First-principles data

At the PBEsol level, BeHg2STe2 [P3m1, no. 156] shows a V/N of 27.4 Å3/atom.
According to OFR2, RhCu2Zn4 [I4/mmm, no. 139] has a V/N of 14.1 Å3/atom.
At the r²SCAN level, Mn3Ge [I4/mmm] (remark: not the ground state; doubtful: it relaxed to a cell whose proportions differ from the given one's by over 8%; without LO-TO splitting) shows a maximum zone-center phonon frequency (no LO-TO splitting) of 274 cm-1.
According to r²SCAN, LaScGa2 [P4/mmm, no. 123] (uniaxial strain ε = +1% along [001]) has a V/N of 22.5 Å3/atom.
At the PBEsol level, Zr3Ti3Ge2P [P-62m] shows a frequency of the lowest Γ-point optical mode (negative values denote imaginary frequencies) of 144.5 cm-1.
At the GFN1-xTB (tight binding) level, Si2Ge3C [Imm2, no. 44] shows a frequency of the lowest Γ-point optical mode (negative values denote imaginary frequencies) of 72.91 cm-1.
According to MACE-MPA-0 (machine-learned potential), Sc3Sb2 [R-3m, no. 166] has a formation energy per atom of -0.64 eV per atom.
At the r²SCAN level, ordered Cd0.25Mg0.75O [R-3m, no. 166] shows a V/N of 10.2 Å3/atom.
At the TM level, CuGa2AsS2 [I-4m2, no. 119] (uniaxial strain ε = +2% along [100]) (remark: doubtful: the gap is so narrow that the bands may be crossed or inverted) shows a calculated min. direct gap of 0.059 eV.
According to SevenNet-l3i5 (machine-learned potential), Mn3Mg2STe4 [R3m] (remark: not the ground state) has a K_0 of 39 GPa.
At the r²SCAN level, K2ScSbTe3S [Pm, no. 6] shows an orientationally averaged electronic relative permittivity ε_r,∞ of 8.318 and a direction-averaged n(0) of 2.884.
According to PBEsol, SnSi7 [Pmm2] (remark: doubtful: two programs disagree under PBEsol) has a direction-averaged lattice contribution to the thermal conductivity at 300 K of 35.15 W/(m K) and a directionally averaged lattice thermal conductivity at 300 K without isotope scattering of 37.70 W/(m K).
At the HSE06 level, ordered AlAs0.5Sb0.5 [Pmn21, no. 31] (external pressure of 1.5 GPa) shows a calculated electronic band gap of 1.39 eV.
At the optB88-vdW level, Hf2NbC2 [R-3m, no. 166] shows a V/N of 14.3 Å3/atom.
At the PET-OMAD-S+D3(BJ) (machine-learned potential) level, tetradymite-type Sb2SeTe2 (+2.25% [1-100]/[0001] shear strain) shows an E_strain of 1.565 meV per atom and a τ of 0.765 GPa.
According to HSE06, YTi3Al8 [R3m, no. 160] has an electronic DOS in a window of about ±0.4 eV centered on the Fermi energy of 0.344 states/eV per atom.